In7ZnCd15Cu8BS32 (space group P1) | r²SCANh | ΔH_f: -0.7 eV atom⁻¹
IrSrO3 (space group Pnma) | r2SCAN meta-GGA | ΔH_f: -1.8 eV atom⁻¹
AlScZn2O5 (space group P6_3/mmc) | r2SCAN meta-GGA | ΔH_f: -2.7 eV atom⁻¹
Ba10K2Si4O19 (space group P4/m) | r2SCAN meta-GGA | ΔH_f: -3.0 eV atom⁻¹
CuZn5S5I (space group Pmc21) | r²SCAN+rVV10 | ΔH_f: -0.8 eV atom⁻¹
MoVC (space group Pna2_1) | r2SCAN meta-GGA | ΔH_f: -0.4 eV atom⁻¹
cubic Lu2Ge2O7 | r2SCAN meta-GGA | ΔH_f: -2.8 eV atom⁻¹
Al2OsFeTa2 (space group Cmcm) | r2SCAN meta-GGA | ΔH_f: -0.4 eV atom⁻¹
GdLuScH3O3 (space group Imm2) | r2SCAN meta-GGA | ΔH_f: -2.4 eV atom⁻¹
SrCdHf2O6 (space group P42/nmc) | r2SCAN meta-GGA | ΔH_f: -3.2 eV atom⁻¹
Zn2Zr3Mg2 (space group I4/mmm) | r2SCAN meta-GGA | ΔH_f: -0.2 eV atom⁻¹
Ni2KP4 (space group I4/mmm) | r2SCAN meta-GGA | ΔH_f: -0.5 eV atom⁻¹
MoInF6 (space group R-3) | HSE06 hybrid DFT | ΔH_f: -2.6 eV atom⁻¹
K2BeSnSe4 (space group I-42m) | DFT (PBEsol) | ΔH_f: -0.8 eV atom⁻¹
SiC3 (space group I-42d) | r2SCAN meta-GGA | ΔH_f: 0.3 eV atom⁻¹
AgGeNH3I3 (space group Cc) | HSE06 hybrid DFT | ΔH_f: -0.4 eV atom⁻¹
TiTcGe (space group P-62m) | r2SCAN meta-GGA | ΔH_f: -0.7 eV atom⁻¹
Ca2TeSe (space group P63/mmc) | r²SCAN+rVV10 | ΔH_f: -2.1 eV atom⁻¹
Ta2TlNaO7 (space group Imma) | r²SCAN+rVV10 | ΔH_f: -2.5 eV atom⁻¹
PbCu12Zn5Ge6Se24 (space group C2) | HSE06 hybrid DFT | ΔH_f: -0.5 eV atom⁻¹
Sn3Cu2Ni (space group P6_3/mcm) | r2SCAN meta-GGA | ΔH_f: -0.1 eV atom⁻¹
NaBaSr4GeSe5 (space group Amm2) | r2SCAN meta-GGA | ΔH_f: -2.0 eV atom⁻¹
WSc6N8 (space group R-3m) | r2SCAN meta-GGA | ΔH_f: -1.8 eV atom⁻¹
GaBe2CuTe4 (space group I-42m) | HSE06+D3 | ΔH_f: -0.4 eV atom⁻¹
CuYSe2 (space group P3m1) | r2SCAN meta-GGA | ΔH_f: -1.4 eV atom⁻¹
Ta3KS6 (space group P-62m) | r2SCAN meta-GGA | ΔH_f: -1.4 eV atom⁻¹
Hf5Sc4Ge8Se24 (space group Cm) | r²SCAN+D4 | ΔH_f: -1.1 eV atom⁻¹
NiSmGe (space group Pnma), spin-paired calculation | r2SCAN meta-GGA | ΔH_f: -0.8 eV atom⁻¹
GaTiRh2 (space group C2/m) | r2SCAN meta-GGA | ΔH_f: -0.9 eV atom⁻¹
Sn8Cu3PdRh4Zr8 (space group P-4) | r2SCAN meta-GGA | ΔH_f: -0.7 eV atom⁻¹
ordered Mg0.875Cd0.125CuP (space group Pm) | r2SCAN meta-GGA | ΔH_f: -0.4 eV atom⁻¹
SnBa3Te4 (space group Cmm2) | HSE06 hybrid DFT | ΔH_f: -1.6 eV atom⁻¹